With RPBE//rev-vdW-DF2, we obtain for PH3* → PH2* + H* on Al/Ni-terminated NiAl(110) a barrier height from the adsorbed reactant to the transition state of 0.39 eV and a transition-state energy relative to the gas-phase reactant of -0.06 eV.